Simulation summary

Crystal	Symmetry	Method	Result	experimental value
In4P3Sb	Pmm2	DFT-LDA	Debye temperature (elastic) 265.0 K	-
AlSnSe2	I4/mcm	GGA-PBEsol	Debye temperature (elastic) 192.7 K	-
Cs4H4TeSSe2	Cm	GGA-PBEsol	Debye temperature (elastic) 104.2 K	-
Pt3Se2S6	P1	MACE-MPA-0 (machine-learned potential)	Debye temperature (elastic) 282.7 K	-
NbAg3S2Se2	Cmm2	GGA-PBEsol	Debye temperature (elastic) 185.1 K	-
PbGe5	Imm2	DFT-LDA	Debye temperature (elastic) 290.2 K	-
Ti2TaHfN4	Pmm2	GGA-PBEsol	Debye temperature (elastic) 600.6 K	-
AlZnAsS	R3m	GGA-PBEsol	Debye temperature (elastic) 368.8 K	-
Al3Zn	P-6m2	HSE	Debye temperature (elastic) 287.0 K	-
SrLa2	I4/mmm	GGA-PBEsol	Debye temperature (elastic) 154.6 K	-
In6NP5	Pmm2	GGA-PBEsol	Debye temperature (elastic) 296.8 K	-
BiAgLi2Br6	R3	GGA-PBEsol	Debye temperature (elastic) 146.6 K	-
PtSi3C3Sn	Pm	GGA-PBEsol	Debye temperature (elastic) 379.9 K	-
Al3RhRu3Mo	Amm2	GGA-PBEsol	Debye temperature (elastic) 511.0 K	-
Ge3C	R3m	GFN1-xTB (tight binding)	Debye temperature (elastic) 301.7 K	-
BaCaPd	P21/m	HSE	Debye temperature (elastic) 149.5 K	-
BiAgRb2	Cmcm	GGA-PBEsol	Debye temperature (elastic) 112.6 K	-
Al4AsSb3	I-42m	PET-OMat-S (machine-learned potential)	Debye temperature (elastic) 299.5 K	-
TaS2F	Imma	GGA-PBEsol	Debye temperature (elastic) 361.5 K	-
W2Ta3	C2/m	GGA-PBEsol	Debye temperature (elastic) 267.5 K	Ta0.60W0.40 (alloy, A2 (bcc), Im-3m): Debye temperature = 291 K (calorimetric, low-temperature limit)
GaIn2AsPSb	Cm	PET-MAD-S 1.6 (machine-learned potential)	Debye temperature (elastic) 258.2 K	-
MoNAs	Cmc21	GGA-PBEsol	Debye temperature (elastic) 554.6 K	-
Ni2PtCoAl8	C2/m	PET-OMat-S (machine-learned potential)	Debye temperature (elastic) 226.2 K	-
BAl2PAs2	I-4m2	DFT-LDA	Debye temperature (elastic) 487.5 K; harmonic mean of the directional hole effective masses 0.267 m_e	-
Ga2In3PAs4	Imm2	PET-OMat-S (machine-learned potential)	Debye temperature (elastic) 270.5 K	-
AuK5O2S	P4/mmm	HSE03+SOC	Debye temperature (elastic) 222.4 K	-
CuCdLa2	P4/mmm	GGA-PBEsol	Debye temperature (elastic) 173.7 K	-
IrLiS2	P-3m1	GGA-PBEsol	Debye temperature (elastic) 337.8 K	-
Pt4WHf	Pmmm	GGA-PBEsol	Debye temperature (elastic) 316.9 K	-
Fe3V5	Cmmm	PET-OMat-S (machine-learned potential)	Debye temperature (elastic) 499.4 K	-
B4P2BiSb	P-4m2	HSE	Debye temperature (elastic) 574.9 K	-
MgCd5STe5	P3m1	GGA-PBEsol	Debye temperature (elastic) 164.9 K	-